compound & space group & functional & volume [Å³/atom] \\
\hline
hexagonal V4InC2S & P-6m2, No. 187 & DFT-r2SCAN & 12.2 \\
Sc5Sb3 & P63/mcm & DFT-r2SCAN & 22.9 \\
orthorhombic ZrTi2Rh & Immm, No. 71 & DFT-r2SCAN & 17.3 \\
orthorhombic CaRu4Si2 & Cmmm, No. 65 & DFT-r2SCAN & 15.6 \\
orthorhombic CsFePO4·6H2O & Imm2, No. 44 & r2SCAN+U & 10.2 \\
monoclinic K3PaBr6 & P2_1/c, No. 14 & r2SCAN+rVV10 & 36.1 \\
AcOsAl4Si2 & P4/mmm & DFT-r2SCAN & 19.0 \\
tetragonal La5Pd2In & I4/mcm, No. 140 & DFT-r2SCAN & 30.0 \\